compound & symmetry & system & functional & E$_{strain}$ [meV/atom] & avg. in-plane stress (+ = tension) [GPa] \\
\hline
Sn$_{3}$S & Pmm2, no. 25 & +3% biaxial strain in the (001) plane & DFT-r2SCAN & 15.93 & 2.935 \\